DFT results

At the PBEsol on r2SCAN geometries level, a Ga substitutional on Ta in tetragonal Ta4N3 (I4/mmm, tetragonal) (NaCl-type lattice with ordered vacancies, most favourable of the nonequivalent sites) (remark: not checked against measurements) shows a solution energy of Ga relative to bulk Ga and bulk Ta of 2.45 eV.
At the r2SCAN+rVV10 on r2SCAN geometries level, an extra Ir atom in amorphous SiO2 with one OH group to six Si (charge 0, mean over cells) (remark: not checked against measurements; the glass is a bond-switching model; a lower path may be missing) shows an effective migration barrier over 10 Å, measured from the lowest site of 2.63 eV.